Fm-3m PbS(100) on I4/mmm Ba2SnO4(001), fit 2 was studied in r2SCAN+rVV10 with HSE06 band edges, where its valence band step from Ba2SnO4 to PbS equals 2.13 eV and its conduction band step from Ba2SnO4 to PbS equals -1.85 eV.